Simulation summary

| Formula | Symmetry | Case | Functional | Remark | Result |
|---|---|---|---|---|---|
| AlGaO4Zn | Imma | silver substitutional on zinc (AgZn) | r2SCAN, against HSE06's band edges | - | defect's donor level, below the conduction-band bottom 3.83 eV; defect's acceptor level, above the valence-band top 2.47 eV; defect's deepest level, from the nearer band edge 2.47 eV |
| Bi4Cs5 | C2/m | (100) facet | r2SCAN+rVV10 | - | work function 1.94 eV |
| AgAlNa2P2 | Ibam | - | r2SCAN+rVV10 | - | computed least direct gap 1.52 eV |
| FeGa4 | Im-3m | (321) facet | r2SCAN | - | surface energy 1.03 J/m² |
| Ga2S4Zn | P-42m | - | HSE06 | - | computed band gap 3.17 eV |
| AgCuGeHgTe4 | I-4 | (110) facet | r2SCAN | on (110), next to Cu, Hg and Te | energy of H2's fragments side by side in r2SCAN 0.50 eV |
| Ho5S7 | C2/m | - | r2SCAN | - | density 6.49 g/cm³; energy above competing phases 3 meV/atom; states at Fermi level 0.11 per eV per atom |
| Ga4Sb2SnTe | P-4m2 | - | r2SCAN+rVV10 | - | energy of formation -0.13 eV per atom |
| Al7Cu8InS32Zn16 | I-42m | - | B3LYP | - | net moment 0.00 μB per atom |
| O2ScSn | R-3m | - | r2SCAN+rVV10 | - | density 5.51 g/cm³; energy above competing phases 115 meV/atom; cohesive energy 6.04 eV/atom; states at Fermi level 0.11 per eV per atom |
| MgHgZn2S4 | I-42m | - | the study of doping limits (r2SCAN, against HSE06's band edges) | - | n-type doping limit below the conduction-band bottom 0.287 eV; p-type doping limit above the valence-band top 0.13 eV |
| MgN2Ti | R-3m | neutral magnesium vacancy (VMg) | r2SCAN | - | change of the net moment by a vacancy 0.00 μB |
| CeNiGa | Pnma | - | r2SCAN | - | bulk modulus 68 GPa |
| CrO4Rb2 | Pnma | (001) facet, NSP calculation | r2SCAN | - | ionization potential 5.48 eV |
| BiLuO4 | P4/nbm | - | HSE06 | - | volume 12.6 Å³ per atom |
| Y2Zn15Ga2 | R-3m | - | r2SCAN+rVV10 | - | energy of formation -0.28 eV per atom |
| spinel CdSc2Se4 | - | - | r2SCAN+rVV10 | - | net moment 0.00 μB per atom |
| A15 Mo3Sn | - | (310) facet | r2SCAN | - | work function 4.29 eV |
| CuNaPt | Imma | - | r2SCAN+rVV10 | - | density 9.73 g/cm³; energy above competing phases -7 meV/atom; cohesive energy 4.01 eV/atom; states at Fermi level 0.36 per eV per atom |
| Cr3Mn2O12 | P21/c | - | r2SCAN+U | - | net moment 0.00 μB per atom |
| OSc3Zr | Cm | (110) facet | r2SCAN+rVV10 | - | surface energy 1.66 J/m² |
| TiTa2Mo | Immm | (112) surface | r2SCAN | - | work function 4.71 eV |
| monoclinic C3N6Tm2 | - | - | r2SCAN | 4f moments left out | net moment 0.00 μB per atom |
| NdO6Pa2 | P-3m1 | - | HSE06 | - | volume 13.7 Å³ per atom |
| Mg15S8SrTe8 | C2 | (201) facet | r2SCAN | - | surface energy 0.47 J/m² |
| SeSi2 | P2/c | - | r2SCAN+rVV10 | - | bulk modulus 43 GPa |
| Ag2PtF6 | R-3 | (01-15) surface | r2SCAN+D4 | - | surface energy 0.30 J/m² |
| PdSi31B16P16 | C2 | - | r2SCAN | - | volume 15.2 Å³ per atom |
| AlMoRu2 | Fm-3m | (331) facet | r2SCAN | - | surface energy 2.43 J/m² |
| In3N4Sc | Cm | - | r2SCAN+rVV10 | - | bulk modulus 146 GPa |
| O60SiTi23Zn12 | Cm | NSP calculation | r2SCAN | - | density 3.78 g/cm³; cohesive energy 5.91 eV/atom |
| Rh4SnSb3 | Pm | - | r2SCAN | - | energy of formation -0.55 eV per atom |